CH2CHCH* dissociation into C2H2* and CH2* on Cu(111) by harmonic transition-state theory on RPBE//rev-vdW-DF2 → log₁₀ of the forward rate constant kf (s⁻¹) at 200 °C -3.0, log₁₀ of the forward rate constant kf (s⁻¹) at 300 °C -0.2, log₁₀ of the forward rate constant kf (s⁻¹) at 400 °C 1.8, log10 of the site-normalized backward rate constant in s⁻¹ at unit coverages, 300 °C 7.8
reaction MoH2Cp2* → MoHCp2* + H* on Mo(111) by harmonic transition-state theory on rev-vdW-DF2 (remark: this method missed its lab check on barriers; it probably has a faster way to split) → log₁₀ of the forward rate constant kf (s⁻¹) at 200 °C 12.6, log₁₀ of the forward rate constant kf (s⁻¹) at 300 °C 12.7, log₁₀ of the forward rate constant kf (s⁻¹) at 400 °C 12.7, log10 of the site-normalized backward rate constant in s⁻¹ at unit coverages, 300 °C -1.1, log10 of the reactive sticking coefficient at 300 °C 0.0
elementary step cyclo[CH(SiI3)CHCHCHCH]_ads → Cp_ads + SiI3_ads at the cobalt/silicon-terminated CoSi(100) surface by harmonic transition-state theory on optB88-vdW//rev-vdW-DF2 (remark: the same calculation in rev-vdW-DF2 missed its lab check on barriers) → log₁₀ of the forward rate constant kf (s⁻¹) at 200 °C 7.6, log₁₀ of the forward rate constant kf (s⁻¹) at 300 °C 8.7, log₁₀ of the forward rate constant kf (s⁻¹) at 400 °C 9.4, log10 of the site-normalized backward rate constant in s⁻¹ at unit coverages, 300 °C -3.8, log10 of the reactive sticking coefficient at 300 °C 0.0
CH2C(O)CHCC(C)CC* + O* → CHC(O)CHCC(C)CC* + OH* step on the (10-11) surface of Ru by harmonic transition-state theory on rev-vdW-DF2 (remark: this method missed its lab check on barriers) → log10 k_fwd (s⁻¹ per site, unit coverages) at 200 °C 1.1, log10 k_fwd (s⁻¹ per site, unit coverages) at 300 °C 3.2, log10 k_fwd (s⁻¹ per site, unit coverages) at 400 °C 4.6, log10 of the site-normalized backward rate constant in s⁻¹ at unit coverages, 300 °C 7.2
splitting of an adsorbed SiC species into atomic C and atomic Si, both adsorbed on Ir(111) by harmonic transition-state theory on r2SCAN+rVV10//rev-vdW-DF2 (remark: the same calculation in rev-vdW-DF2 missed its lab check on barriers) → log₁₀ of the forward rate constant kf (s⁻¹) at 200 °C 10.0, log₁₀ of the forward rate constant kf (s⁻¹) at 300 °C 10.4, log₁₀ of the forward rate constant kf (s⁻¹) at 400 °C 10.7, log10 of the site-normalized backward rate constant in s⁻¹ at unit coverages, 300 °C 4.7
reaction Ti(CH3)2Cp2* → Ti(CH2)(CH3)Cp2* + H* on Al-terminated Al3Ti(110) by harmonic transition-state theory on r2SCAN+rVV10//rev-vdW-DF2 (remark: the same calculation in rev-vdW-DF2 missed its lab check on barriers; it probably has a faster way to split) → log₁₀ of the forward rate constant kf (s⁻¹) at 200 °C 1.5, log₁₀ of the forward rate constant kf (s⁻¹) at 300 °C 3.4, log₁₀ of the forward rate constant kf (s⁻¹) at 400 °C 4.8, log10 of the site-normalized backward rate constant in s⁻¹ at unit coverages, 300 °C 1.3, log10 of the reactive sticking coefficient at 300 °C -8.4
decomposition of surface-bound CH3N(CH)CHCH(O)N(CH3)CH3 to surface-bound CH3N(C)CHCH(O)N(CH3)CH3 and hydrogen adatom on Co(0001) by harmonic transition-state theory on rev-vdW-DF2 (remark: this method missed its lab check on barriers) → log₁₀ of the forward rate constant kf (s⁻¹) at 200 °C 9.8, log₁₀ of the forward rate constant kf (s⁻¹) at 300 °C 10.4, log₁₀ of the forward rate constant kf (s⁻¹) at 400 °C 10.9, log10 of the site-normalized backward rate constant in s⁻¹ at unit coverages, 300 °C 7.9
the reaction Al(CH3CH(CH2)CH3)F2* → Al(CH3CH(CH2)CH3)F* + F* on Al/Ni-terminated NiAl(110) by harmonic transition-state theory on rev-vdW-DF2 (remark: this method missed its lab check on barriers; no saddle was found on the path) → log₁₀ of the forward rate constant kf (s⁻¹) at 200 °C 6.2, log₁₀ of the forward rate constant kf (s⁻¹) at 300 °C 7.6, log₁₀ of the forward rate constant kf (s⁻¹) at 400 °C 8.7, log10 of the site-normalized backward rate constant in s⁻¹ at unit coverages, 300 °C 13.1, log10 of the reactive sticking coefficient at 300 °C 0.0
CH3NH2(ads) → CH2NH2(ads) + H(ads) on Si-terminated TaSi2(10-12) by harmonic transition-state theory on r2SCAN+rVV10//rev-vdW-DF2 (remark: the same calculation in rev-vdW-DF2 missed its lab check on barriers) → log₁₀ of the forward rate constant kf (s⁻¹) at 200 °C -0.7, log₁₀ of the forward rate constant kf (s⁻¹) at 300 °C 1.6, log₁₀ of the forward rate constant kf (s⁻¹) at 400 °C 3.2, log10 of the site-normalized backward rate constant in s⁻¹ at unit coverages, 300 °C -2.1, log10 of the reactive sticking coefficient at 300 °C -6.2
reaction EtCpH* → (EtCp)* + H* on Ni/Si-terminated NiSi(111), EtCpH: 1-ethylcyclopentadiene by harmonic transition-state theory on r2SCAN+rVV10//rev-vdW-DF2 (remark: the same calculation in rev-vdW-DF2 missed its lab check on barriers) → log₁₀ of the forward rate constant kf (s⁻¹) at 200 °C 7.6, log₁₀ of the forward rate constant kf (s⁻¹) at 300 °C 8.6, log₁₀ of the forward rate constant kf (s⁻¹) at 400 °C 9.4, log10 of the site-normalized backward rate constant in s⁻¹ at unit coverages, 300 °C 2.1, log10 of the reactive sticking coefficient at 300 °C 0.0
the reaction Si2H6* → 2 SiH3* on Si-terminated hexagonal MoSi2(10-11) by harmonic transition-state theory on r2SCAN+rVV10//rev-vdW-DF2 (remark: the same calculation in rev-vdW-DF2 missed its lab check on barriers; the saddle is mainly another motion than the bond's breaking) → log₁₀ of the forward rate constant kf (s⁻¹) at 200 °C 3.4, log₁₀ of the forward rate constant kf (s⁻¹) at 300 °C 4.8, log₁₀ of the forward rate constant kf (s⁻¹) at 400 °C 5.8, log10 of the site-normalized backward rate constant in s⁻¹ at unit coverages, 300 °C -7.5, log10 of the reactive sticking coefficient at 300 °C -7.1
the reaction SiI4* → SiI3* + I* on Si-terminated NiSi2(111) by harmonic transition-state theory on rev-vdW-DF2 (remark: this method missed its lab check on barriers; an adsorbate has partly split) → log₁₀ of the forward rate constant kf (s⁻¹) at 200 °C 11.5, log₁₀ of the forward rate constant kf (s⁻¹) at 300 °C 11.6, log₁₀ of the forward rate constant kf (s⁻¹) at 400 °C 11.7